Compound  Method  Remark  Result
hexagonal LiO(101̄0) on top of orthorhombic Ca₂Ge(001)  r²SCAN+rVV10 with HSE06 band edges  -  valence-band offset (LiO minus Ca₂Ge) -2.62 eV; conduction-band offset (LiO minus Ca₂Ge) 1.05 eV
YSi in contact with CdSe(101̄0)  r2SCAN meta-GGA  -  interface energy -1.75 J m-2
trigonal SiO₂(101̄0) on top of tetragonal SnO₂(100)  r²SCAN+rVV10 with HSE06 band edges  -  valence-band offset (SiO₂ minus SnO₂) -0.37 eV; conduction-band offset (SiO₂ minus SnO₂) 4.64 eV
hexagonal NiAs(101̄0)/GaSe(0001) [P6₃/mmc] interface  r²SCAN+rVV10 with HSE06 band edges  this method failed a lab check: a barrier's change between two metals on one substrate  Schottky barrier height for electrons 1.10 eV; Schottky barrier height for holes 0.69 eV